Simulation summary

Q: What does r2SCAN+rVV10 give for Ba₅P₉ in Fdd2?
A: The nearest neighbours (P–P) is 2.17 Å and the nearest neighbours (Ba–P) is 3.13 Å.

Task: estimate the r2SCAN+rVV10 result for CaIn₂Se₄ in Cccm.
Answer: nearest neighbours (In–Se) 2.56 Å and nearest neighbours (Ca–Se) 3.12 Å

Q: What does r²SCAN give for Mn₂Fe(CN)₆ in P3̄1m?
A: The nearest neighbours (C–N) is 1.17 Å, the nearest neighbours (Fe–C) is 1.86 Å and the nearest neighbours (Mn–N) is 2.23 Å.

Task: estimate the r²SCAN result for GeAs₄S₈ in F4̄3m.
Answer: nearest neighbours (Ge–S) 2.22 Å and nearest neighbours (As–S) 2.43 Å

Q: What does r2SCAN+U+rVV10 give for MgCr2F12 in P-1?
A: The nearest neighbours (Cr–F) is 1.70 Å and the nearest neighbours (Mg–F) is 1.97 Å.

Task: estimate the r²SCAN result for CaPbF6 in Fm-3m.
Answer: nearest neighbours (Pb–F) 2.07 Å and nearest neighbours (Ca–F) 2.24 Å

Task: estimate the r²SCAN result for CaCu₆O₈ in Fm3̄m.
Answer: nearest neighbours (Cu–O) 1.90 Å and nearest neighbours (Ca–O) 2.31 Å

Task: estimate the r2SCAN+U result for SnV2WO8 in Cmmm.
Answer: nearest neighbours (W–O) 1.90 Å, nearest neighbours (Sn–O) 1.99 Å and nearest neighbours (V–O) 2.00 Å

Q: What does r2SCAN+U give for FeVSbO₆ in P4₂nm?
A: The nearest neighbours (V–O) is 1.91 Å, the nearest neighbours (Sb–O) is 1.97 Å and the nearest neighbours (Fe–O) is 1.99 Å.

Task: estimate the r2SCAN+rVV10 result for Ba3Ag2Zn2P4 in P-3m1.
Answer: nearest neighbours (Zn–P) 2.45 Å, nearest neighbours (Ag–P) 2.51 Å and nearest neighbours (Ba–P) 3.24 Å

Task: estimate the r²SCAN result for Sc3As2Se in Immm.
Answer: nearest neighbours (Sc–As) 2.69 Å and nearest neighbours (Sc–Se) 2.73 Å

Q: What does r²SCAN give for Ag₃AsO₄ in R3c?
A: The nearest neighbours (As–O) is 1.69 Å and the nearest neighbours (Ag–O) is 2.27 Å.

Q: What does r²SCAN give for Tb₃WO₆(BO₃) in P6₃?
A: The nearest neighbours (B–O) is 1.37 Å, the nearest neighbours (W–O) is 1.87 Å and the nearest neighbours (Tb–O) is 2.26 Å.

Task: estimate the r²SCAN result for RhF₄ in Fdd2.
Answer: nearest neighbours (Rh–F) 1.83 Å

Task: estimate the r²SCAN result for Be₂Si₂As₃P in C2.
Answer: nearest neighbours (Be–P) 2.18 Å, nearest neighbours (Be–As) 2.25 Å and nearest neighbours (Si–P) 2.27 Å

Task: estimate the r2SCAN+U result for Fe3O2(PO4)2 in P21/c.
Answer: nearest neighbours (P–O) 1.51 Å and nearest neighbours (Fe–O) 1.83 Å